At the r2SCAN level, the (011) surface of ScNiRu in Imma (ending in half a plane of Sc over Ru) shows a work function of 3.8 eV.

According to r2SCAN, the (001) face of Pd5InSe in P4/mmm, #123 (terminated by a half-occupied layer of Se over 2 Pd) has a work function of 5.3 eV.

At the r2SCAN with HSE06 band edges level, Cu on Ca's site in CaCu2O4 in I41/a (in equilibrium with the phases into which the crystal would decompose) shows a formation energy with Fermi level at valence band top (charge 0) of 1.98 eV and a formation energy with Fermi level at valence band top (charge -1) of 3.96 eV.

According to DD-RSH-CAM, an In-on-Cu antisite defect (In_Cu) in 3R-copper indium oxide (remark: further charges may be stable) has a transition level above valence band (+2/+1) of 0.27 eV, a transition level below conduction band (+2/+1) of 2.22 eV, a transition level above valence band (+1/0) of 2.05 eV and a transition level below conduction band (+1/0) of 0.45 eV.

At the r2SCAN level, the (10-12) face of SrCa2O3 in P-3m1, #164 (terminated by SrCa2O3 over SrCa2O3, from the bulk band edges) shows an electron affinity of 0.2 eV.

At the r2SCAN level, a pair made of Al-site Zn and Al-site Zn (Zn_Al–Zn_Al) in corundum (aluminum(III) oxide) shows a transition level above valence band (+2/+1) of -0.24 eV, a transition level above valence band (+1/0) of 0.26 eV, a transition level above valence band (0/-1) of 0.71 eV and a transition level above valence band (-1/-2) of 1.47 eV.

At the r2SCAN level, the (10-10) face of hexagonal lanthanum sesquioxide in P-3m1, #164 (terminated by a half-occupied layer of O over LaO) shows an empty surface states below conduction bottom of 0.66 eV and a tensile surface stress averaged over directions of -0.5 N/m.

According to HSE06, interstitial N in YWN3 in C2/c (remark: further charges may be stable) has a transition level above valence band (-1/-3) of 3.01 eV and a transition level below conduction band (-1/-3) of 0.36 eV.

According to r2SCAN+rVV10 with HSE06 band edges, Te-site F (F_Te) in Sc2GeTe4 in C2/m, #12 (site 4i at 0.12 0 0.46) has a transition level above valence band (+1/0) of 0.80 eV and a transition level below conduction band (+1/0) of 0.00 eV.

According to r2SCAN, the (212) surface of Ag2BiS3 in P-1 (ending in Ag2BiS3 over Ag2BiS3) has a surface energy of 0.4 J/m2.

According to r2SCAN+rVV10, a self-trapped hole (STH) in C10H12La2O16 in P2_1/c, #14 has a trapping energy of 1.24 eV, a level above valence band of 3.13 eV and a distortion energy of 1.89 eV.

According to r2SCAN with HSE06 band edges, O-site N (N_O) in zircon-type bismuth vanadium tetraoxide (in the growth that favours it most) has a formation energy with Fermi level in mid gap of 2.84 eV.

At the r2SCAN+rVV10 with HSE06 band edges level, P-site N (N_P) in AsP5 in Cm, #8 (site 2a at 0.6 0 0.7, in the growth that favours it most) shows a formation energy with Fermi level in mid gap of 1.91 eV.

At the r2SCAN with HSE06 band edges level, Cd-site Er (Er_Cd) in Cd2B2O5 (cadmium pyroborate) in P-1, #2 (site 2i at 0.25 0.78 0.63, in the growth that favours it most) shows a formation energy with Fermi level at valence band top (charge +1) of -2.73 eV, a formation energy with Fermi level at valence band top (charge 0) of 1.55 eV and a formation energy with Fermi level at valence band top (charge -1) of 6.32 eV.

At the r2SCAN+rVV10 with HSE06 band edges level, I-site Te (Te_I) in Tc3Se4I in P2_1/c, #14 (in the growth that favours it most) shows a formation energy with Fermi level in mid gap of 0.09 eV.

At the r2SCAN level, a randomly substituted solid solution of Mo3Ge0.5Ga0.5 in Pm-3n, #223 shows a mixing energy of -4.9 meV/atom, an interaction parameter of -0.078 eV per shared site, a density of 9.91 g/cm³ and a volume above Vegard's law of 0.0 %.

According to r2SCAN, the (100) face of CaMg4Au in Pmma, #51 (terminated by a half-occupied layer of Mg over Mg and CaMgAu) has a tensile surface stress averaged over directions of 0.4 N/m.

At the r2SCAN level, a neutral Zn vacancy in Mg3ZnGa in C2/m (Zn-rich) shows a unrelaxed formation energy of 0.65 eV.

According to r2SCAN with HSE06 band edges, interstitial H (H_i) in ordered Sr0.5Ca0.5F2 in R-3m, #166 (in the growth that favours it most) has a formation energy with Fermi level in mid gap of 1.31 eV.

According to r2SCAN+rVV10, a neutral Cd vacancy in Cd2GeSiAs4 in I-4 (site 2c at 0 0.5 0.25, Cd-rich) has a unrelaxed formation energy of 2.81 eV and a change of net moment of 0.0 μB.

At the r2SCAN level, the (101) face of Zn2GaPN4 in I-4, #82 (terminated by a half-occupied layer of Zn over N and, on the other side, terminated by a half-occupied layer of Zn over N and Zn) shows a mean surface energy of 2.32 J/m² and a mean tensile surface stress averaged over directions of -0.6 N/m.

According to r2SCAN+U, a neutral Ca vacancy defect (v_Ca) in CaTi4O8 in P-1, #2 (Ca-rich) has a formation energy of 4.6 eV.

At the r2SCAN level, the (100) surface of HfZr4N5 in I4/m (ending in ZrN over ZrN and HfN) shows a surface energy of 2.1 J/m2.

At the r2SCAN+rVV10 level, a random alloy of CdSn0.35Ge0.65As2 in I-42d shows a mean nearest neighbour distances (Sn–As) of 2.60 Å and a mean nearest neighbour distances (Ge–As) of 2.45 Å.